compound  symmetry  method  result
LiPdAl2  Fm-3m  r²SCAN  plasma energy ħω_p 7.30 eV; rms electron group velocity at EF 11.5 ×10⁵ m/s; ρ0λ product 10.8 ×10⁻¹⁶ Ω m²
CsYPtTe3  P2_1/m  r²SCAN+rVV10  plasma energy ħω_p 0.32 eV; rms electron group velocity at EF 2.01 ×10⁵ m/s; minimum unscreened plasma frequency 0.11 eV; maximum plasma frequency 0.50 eV; product of resistivity and electron mean free path along the most favourable axis 493 ×10⁻¹⁶ Ω m²